DFT results

kalsilite (AlKSiO₄) (P6₃, No. 173) by DFT (r2SCAN) -> highest polar LO phonon frequency 1129 cm^-1
Ag₃ScP₂O₈ (C2/m, No. 12) by DFT (r2SCAN) -> d_NN(P–O) 1.52 angstrom, d_NN(Sc–O) 2.06 angstrom, d_NN(Ag–O) 2.17 angstrom
Ta₂S (Pbcm, No. 57), evaluated at temperature T = 600 K by DFT (r2SCAN) -> cubic anharmonicity of the forces at classical thermal amplitudes as a percentage of the harmonic term 19, 4ph percentage of the scattering rate of heat-carrying modes 6, percentage of lattice thermal conductivity from wave-like tunnelling 4
CdPrCsTe₃ (Cmcm, No. 63) by r2SCAN+rVV10 and r2SCAN -> wavenumber ν̃ of the most intense IR line 99 cm^-1, highest infrared intensity among the vibrational modes 311 km/mol, ΣI_IR 840 km/mol, highest polar LO phonon frequency 168 cm^-1
RhTiF6 (P-1) by hybrid DFT (HSE06) -> ε_∞ 3.00, optical refractive index 1.73, Δn 0.070, electronic zero-frequency reflectivity R(0) 0.072, optical polarizability 10.1 Å³ per formula unit
TaCuO₃ (C2/m, No. 12), evaluated at temperature T = 300 K by DFT (r2SCAN) -> frequency ω at which the normalized cumulative κ_L of 100 nm grains reaches 50% 43 cm^-1, frequency ω at which the normalized cumulative κ_L of 100 nm grains reaches 90% 226 cm^-1
Ga₂BaTe₄ (Cccm, No. 66) by r2SCAN+rVV10 -> rms vibrational amplitude of barium along a single axis at T = 0 K 0.044 angstrom, rms vibrational amplitude of gallium along a single axis at T = 0 K 0.047 angstrom, rms vibrational amplitude of tellurium along a single axis at T = 0 K 0.042 angstrom
Li₂O₂ (P-62m, No. 189), evaluated at temperature T = 300 K by DFT (r2SCAN) -> lattice thermal conductivity κ_L 8.1 W/(m K), lattice thermal conductivity κ_pure of isotopically pure material 8.1 W/(m K), lattice thermal conductivity at a crystallite size of 100 nm 7.1 W/(m K), phonon thermal diffusivity 2.1 mm²/s, constant-volume heat capacity 3.80 MJ/(m³ K), heat-capacity-weighted anharmonic linewidth-to-frequency ratio in percent 5.0